DFT results

Task: estimate the LDA+U result for Mg$_6$SiO$_8$ [Fm$\bar{3}$m].
Answer: volume per atom 9 Å3/atom